DFT results

HSE06 hybrid DFT run on wurtzite gallium nitride, S_{N}–Fe_{Ga}, charge 0, spin 2, about Cs symmetry, nucleus: Ga with 4 N at 1.95 to 1.96 Å, 4.76 Å from the atom with the most spin (remark: the isotropic part lacks core polarization) finished: ⁶⁹Ga isotropic hyperfine coupling = 9.39 MHz, ⁶⁹Ga anisotropic hyperfine parameter b (A∥ = a + 2b) = 0.81 MHz
PBEsol on HSE06 geometries run on alpha-alumina, Zn_{Al}–Zn_{Al}, charge +1, spin 3/2, about C1 symmetry, nucleus: Zn with 6 O at 1.92 to 2.08 Å, part of the defect, 1.99 Å from the atom with the most spin (remark: the ground state is unsure) finished: C_Q(⁶⁷Zn) = -10.2 MHz, site spin magnetisation (Voronoi-cell integration) = 0.175 electrons
PBE0-D3(BJ)/SMD//B3LYP-D4 run on Si(NH₂)₂(OH)-N(SiH₃)₂ + 2 HF reaction in water (Si–N cleavage, silicon nitride cluster model), associative mechanism, 3 additional explicit waters, preformed etchant complex at 1 mol/L (remark: this method missed its lab check) finished: ΔG(separated reactants → reactant complex) at 25 °C = -9.5 kJ/mol, Gibbs free energy of the first transition state (Si-F bond formation and H transfer) relative to the separated reactants at 25 °C = 14.0 kJ/mol, free energy of intermediate 1 (adduct) at 25 °C with respect to the separated reactants = -31.4 kJ/mol, Gibbs free energy change from the isolated reactants to the second transition state (involving 2 H transfers) at 25 °C = -23.0 kJ/mol, Gibbs free energy of the second intermediate (adduct) relative to the separated reactants at 25 °C = -69.6 kJ/mol, ΔG(TS3, Si–F formation) vs. separated reactants at 25 °C = -39.9 kJ/mol
DD-r²SCAN run on monoclinic hafnium oxide, Oᵢ–Hᵢ, spin state with total moment 1 μB for defect charge +2 and 0 μB for defect charge +1, metastable form of the defect at charge +1 (remark: the pair isn't bound at some charges; one charge is only metastable; such values missed their lab check) finished: classical (Franck-Condon) emission energy for radiative electron capture at charge +2 = 3.59 eV
transition-state theory on r²SCAN+rVV10 run on amorphous Hf2Si2O5N2, reaction Hf-N + H2 → Hf-H + H-N of one molecule with one Hf-N bond, at one 2.01 Å bond picked for a low transition state, with the attacked Hf bonded to 3 O and 2 N, and the leaving N to 4 Hf at angles of 96°, 103° and 151° to the bond (remark: not checked against measurements; a learned potential made the glass; the search is unsure in glasses with a metal; the attacked bond doesn't fully break; no tunnelling or back reaction) finished: log₁₀ k (k in s⁻¹, from the reactant complex, 400 °C) = 9.6, log10 of the reaction rate per bond in s⁻¹ at 400 °C, in equilibrium with the gas at 1 bar = 2.5, log₁₀ k (k in s⁻¹, from the reactant complex, 900 °C) = 10.7, log10 of the reaction rate per bond in s⁻¹ at 900 °C, in equilibrium with the gas at 1 bar = 4.2
PBEsol ΔSCF on r²SCAN+rVV10 geometries run on adsorbate-free β-Si₃N₄(0001), C atom (bonded to 3 H and C; 3.5 Å above the adsorbate-free surface's top heavy atom; one of 3 alike) of intact adsorbed Si(OEt)4, coverage 0.67 × 10¹⁴ cm⁻² (remark: its lab check passed, but had no case like this; the surface is metastable, as it has a lower form; partly dissociated, with a bond stretched by over 18%) finished: C 1s core-level binding energy (CLBE, from the surface's pre-adsorption vacuum level, aligned to one measured peak) = 290.80 eV
r2SCAN meta-GGA run on InAl3As4 (space group P-43m), interstitial Mg, an ordered alloy finished: Bader charge of the Mg atom in charge state +2 = 1.64 e
HSE06 ΔSCF on r²SCAN+rVV10 geometries run on hydroxylated (0001) surface of hexagonal La₂O₃ with 10.0 OH groups per nm², surface O atom (bonded to H and 3 La, and to Hf of the adsorbate; donating an H bond to N; 0.2 Å below the adsorbate-free surface's top heavy atom) beside the adsorbed product of the step O-Hf(NEtMe)3* + H2O → O-Hf(NEtMe)2(OH)* + HNEtMe (earlier: Hf(NEtMe)4 binds at O-H and loses NEtMe as HNEtMe), coverage 0.83 × 10¹⁴ cm⁻² (remark: its lab check passed, but had no case like this; one of several forms of this termination; the surface is metastable, as it has a lower form; the product may have lower forms; a little less sure, as it converged slowly) finished: O 1s core-level binding energy (CLBE, from the surface's pre-adsorption vacuum level, aligned to one measured peak) = 533.88 eV